Compound  Symmetry  Functional  Bulk modulus [GPa]
Cu2O11Ta4  C2221  r2SCAN+U  185
Sc3Zr4Tc16Zn  P3m1  DFT-PBEsol  221
Br3Cl3INb2TaTe  Cm  r2SCAN+rVV10  26
As4Cs4SiTi  I222  DFT (r2SCAN)  19
AlCaN8Zr6  P3m1  DFT (r2SCAN)  226
C2NbSc  R-3m  DFT-PBEsol  240
AgBrF3HSr3  Pmmn  DFT (r2SCAN)  41
AsCuKNaSe4  I-4  r2SCAN+rVV10  31